DFT results

Q: What does r2SCAN meta-GGA give for the neutral titanium vacancy in hexagonal Ti₂AlO (P6₃/mmc) (32 atoms/cell)?
A: The mean outward shift of the defect site's first shell of neighbours is 0.006 Å and the largest shift of a host atom is 0.097 Å.